Sr2MgAg (P4/mmm), Sn substituting for Mg, 1 in 8 | PET-OMat-S (machine-learned potential) | ΔE_sub -1.44 eV
Ca2Ni3GaSi4 (C222), Ag substituting for Ni (4-fold site), 1 in 9 | rev-vdW-DF2 (remark: doubtful: it includes the strain energy of another functional's geometry) | ΔE_sub 0.64 eV
Ba2CuZnO4 (P4/mmm), Al substituting for Cu, 1 in 4 | DFT (LDA) (remark: doubtful: it includes the strain energy of another functional's geometry) | ΔE_sub -4.75 eV
rhombohedral AuHf3N (R-3m), C_N, 1 of 7 replaced | MACE-MPA-0 (machine-learned potential) | ΔE_sub 2.12 eV
monoclinic Al2BInP4 (Pm), Sn_P (site 4 of 4), 1 of 16 replaced | TM (remark: doubtful: it includes the strain energy of another functional's geometry) | ΔE_sub 0.67 eV
hexagonal C2SiTi (P6_3mc), In_Si, 1 of 8 replaced | PET-MAD-S 1.6 (machine-learned potential) | ΔE_sub 2.97 eV
orthorhombic BiGa2Sr5 (Fmmm), Al_Ga, 1 of 8 replaced | DFT (r2SCAN) (remark: doubtful: it includes the strain energy of another functional's geometry) | ΔE_sub 0.60 eV
tetragonal Ag2Al9Ti (P4/mmm), Mg_Ag, 1 of 8 replaced | DFT (r2SCAN) | ΔE_sub -0.35 eV
monoclinic Cd2MgS7Zn4 (Cm), Cl_S (site 6 of 7), 1 of 14 replaced | hybrid DFT (HSE06) | ΔE_sub 1.46 eV
triclinic Ga2In5P7 (P1), Sn_In (site 3 of 5), 1 of 10 replaced | PET-MAD-S 1.6 (machine-learned potential) | ΔE_sub 0.75 eV
rhombohedral InNTi3 (R-3m), Se_N, 1 of 7 replaced | r2SCAN+rVV10 (remark: doubtful: the cells may be in different spin or electronic states, so their differences needn't come from the stated change) | ΔE_sub 3.31 eV
rhombohedral Ir2La6NiPt (R3), Pd_Pt, 1 of 4 replaced | r2SCAN+SOC (remark: doubtful: it includes the strain energy of another functional's geometry) | ΔE_sub 0.80 eV
Pd2InSb (P-6m2), Ga substituting for Sb, 1 in 8 | PET-MAD-S 1.6 (machine-learned potential) | ΔE_sub 0.03 eV
tetragonal AuMg3Pt12 (P4/mmm), Li_Mg (site 1 of 2), 1 of 6 replaced | DFT-PBEsol | ΔE_sub 0.86 eV
orthorhombic MgN2Si (Pna2_1), F_N (site 2 of 2), 1 of 16 replaced | DFT (r2SCAN) | ΔE_sub 1.11 eV
Cs2InF5 (P4/mmm), Sr substituting for Cs, 1 in 8 | PET-MAD-S 1.6 (machine-learned potential) | ΔE_sub -1.71 eV
monoclinic Mo3NbS3Se5 (Cm), Te_Se (site 3 of 5), 1 of 10 replaced | SevenNet-0 (machine-learned potential) (remark: doubtful: it includes the strain energy of another functional's geometry) | ΔE_sub 0.51 eV
LaRh6Si3Sb (P-6m2), Al substituting for Si, 1 in 9 | hybrid DFT (HSE06) | ΔE_sub 0.16 eV
γ-AlTi, Cr_Ti, 1 of 16 replaced | hybrid DFT (HSE06) | ΔE_sub 1.92 eV
hexagonal PtSrZn (P-6m2), Hg_Zn, 1 of 8 replaced | DFT-PBEsol | ΔE_sub 0.22 eV
tetragonal CuLa2LiO2S2 (P-4m2), Cd_Cu, 1 of 4 replaced | hybrid DFT (HSE06) (remark: doubtful: it includes the strain energy of another functional's geometry) | ΔE_sub 2.10 eV
monoclinic CdHgS4Zn2 (Pm), Ga_Cd, 1 of 4 replaced | hybrid DFT (HSE06) (remark: doubtful: it includes the strain energy of another functional's geometry) | ΔE_sub 1.03 eV
cubic AlRhY4 (F-43m), Au_Rh, 1 of 4 replaced | DFT-PBEsol | ΔE_sub 0.22 eV
HfSSe9Sn4, Cl_Se (site 2 of 9) in a sheet, 1 of 18 replaced | DFT-PBEsol | ΔE_sub -1.30 eV
monoclinic Te3Zr (P2_1/m), P_Te (site 3 of 3), 1 of 24 replaced | rMS-RPBEl (remark: doubtful: it includes the strain energy of another functional's geometry) | ΔE_sub 1.50 eV
Mn5Si3-type Si3Y5, La_Y (8-fold site), 1 of 20 replaced | hybrid DFT (HSE06) (remark: doubtful: it includes the strain energy of another functional's geometry) | ΔE_sub 0.52 eV
trigonal MgS3Te3Zn5 (P3m1), P_S (next to 4 Zn), 1 of 9 replaced | DFT (r2SCAN) | ΔE_sub 1.94 eV
tetragonal Cs4O4Pt (I4/m), F_O, 1 of 16 replaced | SevenNet-0 (machine-learned potential) | ΔE_sub -1.94 eV
L21 Co2CrGa, Mo_Cr, 1 of 8 replaced | PET-OMat-S (machine-learned potential) | ΔE_sub 0.01 eV
A15 IrMo3, Fe_Ir, 1 of 8 replaced | DFT-PBEsol | ΔE_sub 0.53 eV
Nb8CN3 (P-3m1), P substituting for N (site 2 of 2), 1 in 12 | DFT (r2SCAN) | ΔE_sub 2.51 eV
orthorhombic As3InRh4Sr2 (C222), Au_Rh (site 2 of 3), 1 of 12 replaced | SOGGA (remark: doubtful: it includes the strain energy of another functional's geometry) | ΔE_sub 1.18 eV